We ran GGA-PBEsol on substitutional lead on the aluminum site (Pb_Al) in Mo-Co-Al compound Mo₃Co₃Al₂ [R32, no. 155] (1 of 8 replaced) and found that its density of states within about 0.4 eV of the Fermi energy is 0.920 states/eV per atom.

When Mg6Pt5Ag [P2/m] is calculated with r²SCAN, the density of states within about 0.4 eV of the Fermi energy is 0.236 states/eV per atom.

We ran OFR2 on a neutral barium vacancy (V_Ba) in Ba-Y-In compound BaYIn₂ [P4/mmm, no. 123] (32-atom supercell) and found that its density of states within about 0.4 eV of the Fermi energy is 0.653 states/eV per atom.

When substitutional lead on the arsenic site (Pb_As) in barium lanthanum nickel arsenide (BaLaNi₂As₂) [P3̄m1, no. 164] (1 of 8 replaced) is calculated with OFR2, the density of states within about 0.4 eV of the Fermi energy is 0.735 states/eV per atom.

When the Ba-Sr-Pt-Ga compound BaSrPt₂Ga₂ [P3̄m1, no. 164] is calculated with optB86b-vdW, the density of states within about 0.4 eV of the Fermi energy is 0.670 states/eV per atom.

When hafnium titanium palladium antimonide (Hf₅TiPdSb) [Pmm2, no. 25] is calculated with HISS, the density of states within about 0.4 eV of the Fermi energy is 0.638 states/eV per atom and the E_mix (ref. Ti₆PdSb and Hf₆PdSb, both Pm3̄) is 17.46 meV/atom.

When the W-Fe-Zn compound WFe₄Zn [F4̄3m, no. 216] is calculated with GGA-PBEsol, the density of states within about 0.4 eV of the Fermi energy is 0.958 states/eV per atom, the near-EF spin polarization is -11.59 % and the maximum site-projected spin moment is 1.535 μB.

When a neutral cobalt vacancy (V_Co) in iron cobalt sulfide (FeCo₂S₄) [I4₁/amd, no. 141] (28-atom supercell) is calculated with r²SCAN, the density of states within about 0.4 eV of the Fermi energy is 0.664 states/eV per atom.

We ran r2SCAN+rVV10 on a neutral nickel vacancy (V_Ni) in Rh-Ni-Al compound Rh₂NiAl₃ [P4/mmm, no. 123] (24-atom supercell) and found that its density of states within about 0.4 eV of the Fermi energy is 0.307 states/eV per atom.

When substitutional titanium on the niobium site (Ti_Nb) in Nb-W-Co compound NbWCo₄ [P3̄m1, no. 164] (1 of 6 replaced) is calculated with GGA-PBEsol, the density of states within about 0.4 eV of the Fermi energy is 1.493 states/eV per atom.

We ran HLE17 on neutral interstitial antimony (Sbᵢ) in hafnium titanium gallium antimonide (Hf₃Ti₇Ga₃Sb₃) [P6̄2m, no. 189] (32-atom supercell) and found that its density of states within about 0.4 eV of the Fermi energy is 0.798 states/eV per atom.

When Ta2Rh3 [Fdd2] is calculated with SOGGA, the density of states within about 0.4 eV of the Fermi energy is 0.658 states/eV per atom.

When substitutional scandium on the tantalum site (Sc_Ta) in titanium tantalum carbide (Ti₂Ta₂C₃) [P1̄, no. 2] (1 of 8 replaced) is calculated with GGA-PBEsol, the density of states within about 0.4 eV of the Fermi energy is 0.328 states/eV per atom.

We ran GGA-PBEsol on TaMn2Ga [Fm-3m] and found that its density of states within about 0.4 eV of the Fermi energy is 0.770 states/eV per atom, its near-EF spin polarization is -73.93 % and its maximum site-projected spin moment is 1.134 μB.

We ran GGA-PBEsol on substitutional lutetium on the lanthanum site (Lu_La) in La-Zn-Al compound La₂Zn₃Al₆ [P31m, no. 157] (1 of 6 replaced) and found that its density of states within about 0.4 eV of the Fermi energy is 0.295 states/eV per atom.

When V [Im3̄m, no. 229] is calculated with HSE06, the density of states within about 0.4 eV of the Fermi energy is 1.274 states/eV per atom.